DFT results

PBE+rVV10L predicts that a (110) slab of zinc-blende GaSb in No. 216 (17.6 Å thick layer) has a computed Eg (direct) of 0.363 eV. Measurements on bulk GaSb (F-43m) find a band gap of 0.67 eV (direct).